First-principles data

## FeSbY₃ (Pm3̄m, cubic)
OFR2 results
E_form: -0.25 eV atom⁻¹

## AlSe₃Y (P3m1, trigonal)
MACE-MPA-0+D3(BJ) (machine-learned potential) results
E_form: -1.31 eV atom⁻¹

## NbCo4Al5 (P4/mmm)
HSE06 results
E_form: -0.44 eV atom⁻¹

## Li₃O₄Ta (C2/m, monoclinic)
SevenNet-l3i5 (machine-learned potential) results
E_form: -2.45 eV atom⁻¹

## As₄B₂Ga₃Sb (R3m, rhombohedral)
r²SCAN results
E_form: 0.00 eV atom⁻¹

## CdGa₆Hf₃Zn₂ (C2/m, monoclinic)
N12 results
E_form: -0.43 eV atom⁻¹

## Ga₂SiZr (P4/mmm, tetragonal)
MS-B86bl results
E_form: -0.37 eV atom⁻¹

## TaOI2 (C2/m)
PBEsol results
remark: doubtful: it includes the strain energy of another functional's geometry
E_form: -1.54 eV atom⁻¹

## CaRb₂S₄Th (P2/m, monoclinic)
r²SCAN+rVV10 results
E_form: -2.14 eV atom⁻¹

## CN₃TaTi₃ (P6̄m2, hexagonal)
HSE06 results
E_form: -1.31 eV atom⁻¹

## IrPdSc₂ (P4/mmm, tetragonal)
rMS-RPBEl results
E_form: -0.95 eV atom⁻¹

## Al₃Ni₂ (I4/mmm, tetragonal)
r²SCAN results
E_form: -0.53 eV atom⁻¹
experiment: Al3Ni2 (P-3m1): formation enthalpy -67.5 kcal/mol (298 K)

## Ti6GaSn2 (P-62m)
HSE06 results
E_form: -0.36 eV atom⁻¹

## RbAlBr5Cl (P1)
PBEsol results
E_form: -1.25 eV atom⁻¹

## N₃Ta₂W (P6̄2c, hexagonal)
OFR2 results
E_form: -0.95 eV atom⁻¹

## HgCu3O2 (P2)
PBEsol+D3 results
remark: doubtful: it includes the strain energy of another functional's geometry
E_form: -0.19 eV atom⁻¹